First-principles data

Ca-substituted polar orthorhombic HfO<sub>2</sub> with Ca on 3.12% of cation sites and 1.56% of the O sites vacant to compensate it, (001) film with ε<sub>xx</sub> = ε<sub>yy</sub> = 0% in the film plane, one quasirandom Hf<sub>31</sub>CaO<sub>63</sub> supercell, monodomain, index 1 for the long axis, index 3 for the polarization direction relative to fluorite | r²SCAN+rVV10 | electronic (clamped-ion) part of the piezoelectric coefficient e33: 0.58 C/m² | ionic contribution to the piezoelectric coefficient e33: -1.88 C/m² | C33 (clamped-ion): 444 GPa
wurtzite AlN with Mg on 16.7% of the cation sites and Ti on 16.7% of the cation sites, (0001) film at 0% biaxial strain, one quasi-random Al32Mg8Ti8N48 cell, single domain | r²SCAN+rVV10 | electronic (clamped-ion) part of the piezoelectric coefficient e33: -0.55 C/m² | ionic contribution to the piezoelectric coefficient e33: 2.45 C/m² | C33 (clamped-ion): 399 GPa
wurtzite-type ZnO with lithium substituted on 4.17% and boron on 4.17% of the cation sites, no applied stress, one SQS realization with cell contents Zn<sub>44</sub>Li<sub>2</sub>B<sub>2</sub>O<sub>48</sub>, uniformly poled (one domain) | r²SCAN+rVV10 | electronic (clamped-ion) part of the piezoelectric coefficient e33: -0.66 C/m² | ionic contribution to the piezoelectric coefficient e33: 1.94 C/m² | C33 (clamped-ion): 323 GPa
Be-substituted polar orthorhombic Hf<sub>0.5</sub>Zr<sub>0.5</sub>O<sub>2</sub> with Be on 9.38% of cation sites and 4.69% of the O sites vacant to compensate it, at zero stress, single quasirandom Zr<sub>15</sub>Hf<sub>14</sub>Be<sub>3</sub>O<sub>61</sub> supercell without domain walls, tensor axes: 1 long axis, 3 along P (P = 0 in fluorite) | r²SCAN+rVV10 | electronic (clamped-ion) part of the piezoelectric coefficient e33: 0.39 C/m² | ionic contribution to the piezoelectric coefficient e33: -1.14 C/m² | C33 (clamped-ion): 417 GPa